Computed values

## Si (Fd-3m), Cr on Si's site at the 90° Shockley partial, Burgers vector 1/6⟨112⟩, line along ⟨110⟩, glide plane (111), core structure: glide set, with the double-period reconstruction, one defect per 15.4 Å of line
r2SCAN meta-GGA results
remark: this method missed its lab check
binding energy to the dislocation (positive = attractive) at a Fermi level 0.07 eV above the VBM: 0.57 eV
binding energy to the dislocation (positive = attractive) at a Fermi level 0.59 eV above the VBM: 0.95 eV

## cubic InP (indium(III) phosphide) (F-43m), beryllium interstitial at the P-core 90-degree Shockley partial, Burgers vector 1/6⟨112⟩, line along ⟨110⟩, glide plane (111), core structure: glide set, with the double-period reconstruction, one defect per 16.7 Å of line
dielectric-dependent r2SCAN hybrid on r2SCAN geometries results
remark: the same calculation in r2SCAN missed its lab check in Si
binding energy to the dislocation (positive = attractive) for a mid-gap Fermi level, charge state 0 at the core and +2 in the bulk: 1.35 eV

## SiC (F-43m), Ga on Si's site at the C core of the 30° Shockley partial, Burgers vector 1/6⟨112⟩, line along ⟨110⟩, glide plane (111), core structure: glide set, with its core atoms paired along the line, one defect per 12.3 Å of line
HSE06 on r2SCAN geometries results
remark: the same calculation in r2SCAN missed its lab check in Si
binding energy to the dislocation (positive = attractive) at a Fermi level 0.53 eV above the VBM: 0.84 eV
binding energy to the dislocation (positive = attractive) at a Fermi level 2.23 eV above the VBM: 0.46 eV

## Ge (Fd-3m), interstitial Ge at the 90° Shockley partial, Burgers vector 1/6⟨112⟩, line along ⟨110⟩, glide plane (111), core structure: glide set, with the single-period reconstruction, one defect per 16.1 Å of line
dielectric-dependent r2SCAN hybrid on r2SCAN geometries results
remark: the same calculation in r2SCAN missed its lab check in Si; may include the metastable core's own relaxation; an electronic state is unsure
binding energy to the dislocation in charge state 0 (positive = attractive): 2.37 eV

## Au (Fm-3m), Mo on Au's site at the 1/2⟨110⟩ 60° dislocation, Burgers vector 1/2⟨110⟩, line along ⟨110⟩, glide plane (111), one defect per 8.7 Å of line
DFT (PBEsol) results
remark: the same calculation in r2SCAN missed its lab check in other metals; only the best place tried, as it's hardly bound or is repelled
Eb to the dislocation, positive if attractive: -0.05 eV

## hexagonal GaN (gallium(III) nitride) (P63mc), Ca replacing Ga at a mixed edge–screw threading dislocation with an a+c Burgers vector, b = 1/3⟨11-23⟩, line direction [0001], slip plane (1-100), lowest-energy core found, one defect every 10.4 Å along the line
HSE06 on r2SCAN geometries results
remark: the same calculation in r2SCAN missed its lab check in Si; may not be converged with the cell's size
binding energy to the dislocation in charge state -1 (positive = attractive): 2.53 eV
binding energy to the dislocation in charge state +1 (positive = attractive): 4.75 eV
binding energy to the dislocation in charge state 0 (positive = attractive): 3.72 eV